wurtzite GaN (space group No. 186), oxygen–vacancy complex (O_N–V_N), minimum-energy configuration at every charge state / DD-r2SCAN (remark: the pair may not be bound; not checked against measurements) / lowest principal value of the elastic dipole (positive if it expands the crystal) (charge +2, Fermi level at the valence band top): -3.7 eV / middle principal value of the elastic dipole (positive if it expands the crystal) (charge +2, Fermi level at the valence band top): 1.3 eV / highest principal value of the elastic dipole (positive if it expands the crystal) (charge +2, Fermi level at the valence band top): 3.6 eV
ruthenium (10-15) surface with adsorbed NH, supercell area of 1.35 nm² / optB88-vdW//rev-vdW-DF2 (remark: at best metastable in rev-vdW-DF2) / mean formation energy per adsorbate (15.5 per nm², against NH3(g) and H2(g)): 0.18 eV
amorphous InGaZnO4 of low density (5.53 g/cm³), In atom (bonded to 6 O; to 5 O without the defect; 2.61 Å from the defect) at interstitial H (charge -1; as a hydroxyl; nearest metals Zn at 2.3 Å, In at 2.5 Å, In at 2.6 Å, In at 3.0 Å and Ga at 3.5 Å) / r2SCAN meta-GGA (remark: such values missed their lab check, which had only other elements; a learned potential made the glass; metals trap two of the electrons, and in HSE06 such forms are almost never as stable as charge +1; includes a lasting rearrangement of the glass) / quadrupole coupling C_Q of ¹¹⁵In: 208 MHz / field-gradient asymmetry η: 0.20
COS/TiN(100) adsorption system with a bare substrate, non-dissociative adsorption, θ = 0.86 nm⁻² / vdW-DF2 (remark: the same calculation in r2SCAN+rVV10 missed its lab check) / adsorption energy (negative if bound): -0.85 eV
the gas-phase dissociation TiCp(NMe2) → Ti(NMe2) + Cp / B2GP-PLYP-D3(BJ)//ωB97X-D3(BJ) (remark: not checked against measurements; a ground state's spin is unsure) / bond dissociation energy at 0 K: 4.45 eV
gaseous WF(NH2), name: amidofluorotungsten / r2SCAN-D4//ωB97X-D3(BJ) (remark: not checked against measurements; a ground state's spin is unsure) / vertical ionization energy: 7.18 eV / adiabatic ionization energy: 7.03 eV / vertical electron affinity: 0.34 eV / adiabatic electron affinity: 0.88 eV
non-crystalline Al2O3 with 7.2 surface OH groups per square nanometer, reaction C3H9OSi* + H2 → C3H10OSi + H* at a full inhibitor layer of (dimethylamino)trimethylsilane (bound by SiMe3(NMe2) + H* → SiC3H9* + C2H7N; 2.7 per nm²), A = 1.11 nm², P = 10 Pa / transition-state theory on rev-vdW-DF2//r2SCAN+rVV10 (remark: r2SCAN+rVV10 missed its lab check on layers' densities and losses; one patch of a glass that a learned potential made; the slab has a lower form) / log10 of the net rate per site in s⁻¹, ignoring competing reactions (150 °C): -20.2 / log10 of the net rate per site in s⁻¹, ignoring competing reactions (250 °C): -15.9 / log10 of the net rate per site in s⁻¹, ignoring competing reactions (350 °C): -12.9 / log10 of the net rate per site in s⁻¹, ignoring competing reactions (450 °C): -10.7
isolated neutral Be–Ne diatomic system, energies in the center-of-mass system, collision at zero impact parameter, lowest state found / scalar-relativistic r2SCAN (remark: not checked against measurements) / distance of closest approach (at 1 eV): 1.734 Å / distance of closest approach (at 3 eV): 1.263 Å / distance of closest approach (at 10 eV): 0.982 Å / distance of closest approach (at 30 eV): 0.777 Å / distance of closest approach (at 100 eV): 0.565 Å / distance of closest approach (at 300 eV): 0.3633 Å
amorphous InGaZnO_x (In/Ga/Zn molar ratio 2/1/2), O atom (of a hydroxyl; neighbours Ga at 1.88 Å (which has 4 O), Zn at 2.03 Å (4 O), Zn at 2.14 Å (6 O); H at 1.020 Å; 1.02 Å from the defect) at interstitial H (charge +1; as a hydroxyl; nearest metals Ga at 2.3 Å, Ga at 2.3 Å, Zn at 2.7 Å, In at 2.8 Å and Zn at 3.0 Å), broadening of 1 eV, energy axis shifted so the ZnO peak matches experiment / r2SCAN with a full core hole (remark: such values missed their lab check; a learned potential made the glass) / onset of the O K-edge absorption (where the cross-section reaches 0.25 Mb): 534.46 eV / centroid of the O K-edge absorption (over 528 to 548 eV): 539.88 eV / peak energy of the O K-edge absorption (1st of 3 peaks): 536.4 eV / peak energy of the O K-edge absorption (2nd of 3 peaks): 539.8 eV / peak energy of the O K-edge absorption (3rd of 3 peaks): 546.9 eV
a free-standing (111) film of 5 cation layers cut from rhombohedral (R3) HfO2, indexed on a 5.1 × 5.1 × 5.1 Å cell, with 1 × (OH⁻ added on the positive face and H⁺ added on the negative face) per 44 Å² cell, faces named by its polarization as cut / r2SCAN+rVV10 (remark: not checked against measurements) / energy of the crystal that it was cut from relative to the bulk monoclinic (P21/c) phase: 189.1 meV per cation
the gas-phase ion-pair formation e⁻ + CHI → CH⁺ + I⁻ + e⁻ / ωB97M-V//ωB97X-D3(BJ) (remark: not checked against measurements; a ground state's spin is unsure) / thermochemical threshold energy at 0 K: 10.35 eV
non-crystalline TiO2 with 4.1 surface OH groups per square nanometer, reaction [C2H5O]* + HfCl4 → Cl* + [C2H5O]HfCl3 at a full inhibitor layer of ethanol (bound by EtOH + OH* → C2H5O* + H2O; 4.1 per nm²), less one molecule per cell,, surface cell area 1.46 nm² / ωB97M-V//r2SCAN+rVV10 (remark: not checked against measurements; in the adsorbed product the ligand only bridges to the surface; one patch of a glass that a learned potential made) / reaction energy (from the separated reactants to the adsorbed products): -1.98 eV
the gas-phase reaction Al(CH3)2Cp → AlCp + C2H6 / CCSD(T)//PBE0-D3(BJ) (remark: not checked against measurements) / reaction enthalpy at 298 K: 46.3 kJ/mol
Y monovacancy on the Si termination of CrB-type YSi(110), lowest-energy termination, no surface reconstruction / RPBE (remark: the same calculation in r2SCAN missed its lab check on pure metals' adatoms; its lowest form is 2 × Si vacancy plus Y vacancy plus 2 × Si adatom; a lower path may exist; a lower form of the defect may exist; uses lower magnetic states in which it wasn't relaxed; this ideal face wouldn't be stable in equilibrium) / migration barrier (along [001]): 1.64 eV / activation energy of diffusion, formation plus migration (along [001], stoichiometric crystal at 300 °C): 3.30 eV / migration barrier counted from the lowest metastable state on its path (along [001]): 1.16 eV / migration barrier (across [001]): 3.42 eV / activation energy of diffusion, formation plus migration (across [001], stoichiometric crystal at 300 °C): 5.08 eV / saddle-point energy relative to the unreconstructed defect (across [001]): 2.95 eV
gas-phase oxidative addition Pt(CH3)2(cod) + Si2H6 → Pt(SiH3)2(CH3)2(cod), cod: 1,5-cyclooctadiene / ωB97X-D3(BJ) / Hirshfeld charge on the Pt in the product: 0.38 e
Al–Sb hydrolysis (cluster: Al(OH)2(H2O)-SbH2, model for: AlSb, reagent and solvent: water), extra explicit H2O: 3, medium: pure water, reaction: hydrolysis / LC-ωPBE-D3(BJ)/SMD//B3LYP-D4 (remark: this method missed its lab check; the metal has fewer neighbors than in many solids, so may react far more easily than its film; the metal may hold too few waters; ωB97M-V's barriers on metals are below measured ones) / Gibbs energy barrier at 25 °C (largest rise from the reactants or any minimum reached first): 29.7 kJ/mol / log10 of the Eyring rate per bond in s⁻¹ (25 °C, in pure water): 7.6
gas-phase dissociation SnHMe2⁻ → SnMe2⁻ + H / ωB97M-V//ωB97X-D3(BJ) (remark: not checked against measurements) / dissociation energy at 0 K: 2.84 eV
wurtzite AlN (space group P63mc), N on Al's site, charge -2, spin 1, about Cs symmetry, nucleus: Al with 4 N at 1.86 to 1.92 Å, 2.89 Å from the atom with the most spin / PBEsol on HSE06 geometries / quadrupole coupling eQVzz/h of ²⁷Al: 7.77 MHz / net spin on the atom (in its Voronoi cell): 0.036 electrons
perovskite CaTiO3, (001) film clamped to the lattice of LaNiO3, space group P21/m, pseudocubic axes a ≤ b / PBEsol on r2SCAN+rVV10 geometries (remark: not checked against measurements) / mean Born effective charge of Ca along a: 2.41 e / mean Born effective charge of Ca along b: 2.45 e / mean Born effective charge of Ca along c: 2.45 e / mean Born effective charge of Ti along a: 7.01 e / mean Born effective charge of Ti along b: 6.98 e / mean Born effective charge of Ti along c: 6.96 e
clean Si0.5Ge0.5(100)-p(2×2) with buckled dimers, reaction BCl3 → BCl2* + Cl*, A = 1.22 nm², P = 10 Pa / transition-state theory on HSE06-D3(BJ)//r2SCAN+rVV10 (remark: r2SCAN+rVV10 missed its lab check on sticking probabilities; no saddle was found; one random arrangement of the alloy; the product can fall back, so it assumes a further step that takes 1 s) / log10 of the net rate per site in s⁻¹, ignoring competing reactions (150 °C): 4.4 / log10 of the net rate per site in s⁻¹, ignoring competing reactions (250 °C): 4.3 / log10 of the net rate per site in s⁻¹, ignoring competing reactions (350 °C): 3.8 / log10 of the net rate per site in s⁻¹, ignoring competing reactions (450 °C): 1.8
Si(001)-(2×1), bare except at the reaction site, reaction Br* + H* → HBr(g) (recombinative desorption) at neighbouring atoms of two dimers in one row (Si-Br and Si-H), 2.36 nm² supercell / RPBE//r2SCAN+rVV10 (remark: r2SCAN+rVV10 missed its lab check on barriers; no saddle was found; the reference surface relaxed to a lower form) / activation barrier: 2.07 eV
an isolated pair of neutral Sr and Tc atoms, lowest electronic state found, relative to the separate atoms / scalar-relativistic PBE0 (remark: not checked against measurements) / interaction energy (2.2 Å apart): -0.285 eV / interaction energy (2.4 Å apart): -0.715 eV
bare monoclinic WO3(001), ordered monolayer of the carboxylic acid C11H5F17O2 (R-COOH → RCOO* + H*, R = 1H,1H,2H,2H-perfluorodecyl, H* on a surface anion), 1.84 molecules per nm², 1 per cell / r2SCAN+rVV10 on rev-vdW-DF2 geometries (remark: not checked against measurements; protons moved, so the layer isn't quite the equation's product) / reaction energy per molecule (from the uncoated surface and the gas, negative if favourable): -2.22 eV
amorphous Ga2O3, Ga atom (bonded to 5 O; 3.88 Å from the defect) at an O vacancy (charge +2; the missing O was bonded to 3 Ga; nearest metals Ga at 2.2 Å, Ga at 2.4 Å, Ga at 2.7 Å, Ga at 3.4 Å and Ga at 3.5 Å) / r2SCAN meta-GGA (remark: such values missed their lab check; a learned potential made the glass) / quadrupole coupling C_Q of ⁷¹Ga: 10.4 MHz / field-gradient asymmetry η: 0.68
gas-phase electron-impact dissociative ionization PdI2 + e⁻ → I⁺ + PdI + 2e⁻ / CCSD(T)//ωB97X-D3(BJ) (remark: not checked against measurements; includes a large, rough spin-orbit shift) / thermochemical threshold energy at 0 K: 11.97 eV
amorphous gallium-zinc oxide (1:5 Ga:Zn), O atom (bonded to 4 Zn; 3.62 Å from the defect) at an O vacancy holding two H (charge +2; as one H on metal and a hydroxyl; the missing O was bonded to 2 Ga and 1 Zn; nearest metals Ga at 1.4 Å, Zn at 1.9 Å, Ga at 2.3 Å, Zn at 3.6 Å and Zn at 3.6 Å) / LAK on r2SCAN geometries (remark: such values missed their lab check; a learned potential made the glass; includes a lasting rearrangement of the glass) / quadrupole coupling C_Q of ¹⁷O: 1.62 MHz
gas-phase dissociation GeCl2(py) → GeCl2 + pyridine, py: pyridine / ωB97M-V//ωB97X-D3(BJ) (remark: not checked against measurements) / bond dissociation energy at 0 K: 0.96 eV
a-Si3N4 slab terminated by NH2 (4.3 nm⁻²) and NH (4.3 nm⁻²), reaction N-H* + SiH3(nBu) → N-SiH2(nBu)* + H2 (SiH3(nBu) = butylsilane), surface cell area 1.16 nm² / ωB97M-V//r2SCAN+rVV10 (remark: not checked against measurements; its edge-sharing tetrahedra may be unusually reactive; one patch of a glass that a learned potential made; the slab has a lower form) / reaction energy (from the separated reactants to the adsorbed products): -1.03 eV / reaction energy (from the separated reactants to the separated products): -0.95 eV / desorption energy of the gaseous product: 0.08 eV
isolated neutral Se–Cd diatomic system, lowest potential curve found, separated-atom asymptote set to zero / scalar-relativistic Hartree-Fock (remark: not checked against measurements) / interaction energy (2.2 Å apart): 0.462 eV / interaction energy (2.4 Å apart): -0.276 eV
stack of α-In2Se3-type In2S3 (fourfold side down), α-In2Se3-type In2S3 (fourfold side up) and α-In2Se3-type In2S3 (fourfold side down) (bottom to top) in AbBcA BcAaB AbBcA stacking, stacking notation starts at the bottom, capitals mark anions / HSE06 on r2SCAN+rVV10 geometries (remark: not checked against measurements) / valence band maximum relative to the vacuum above (at 0.39 of the way from Γ to K): -7.659 eV / share of the valence band maximum on layer 1 from the bottom: 50 % / share of the valence band maximum on layer 2 from the bottom: 50 % / share of the valence band maximum on layer 3 from the bottom: 0.00 % / conduction band minimum relative to the vacuum above (at Γ): -5.896 eV / share of the conduction band minimum on layer 1 from the bottom: 10 %
model SiOCH: methylated a-SiO2, 2.8 Si-CH3 nm⁻², 1.4 OH nm⁻², H2 adsorbed on a full inhibitor layer of bis(dimethylamino)dimethylsilane (bound by SiMe2(NMe2)2 + H* → SiC4H12N* + C2H7N; 0.7 per nm²), surface cell area 1.45 nm² / ωB97M-V//r2SCAN+rVV10 (remark: r2SCAN+rVV10 missed its lab check on layers' densities and losses; one patch of a glass that a learned potential made; the slab may have a lower form) / molecular adsorption energy (negative if bound): -0.07 eV
gaseous ZrF2Cl⁻, singlet, anion of: chlorodifluorozirconium / ωB97X-D3(BJ) / Zr-F distance (center to ligand): 1.944 Å / Zr-Cl distance: 2.413 Å / Cl-Zr-F angle: 122 degrees / F-Zr-F angle: 116 degrees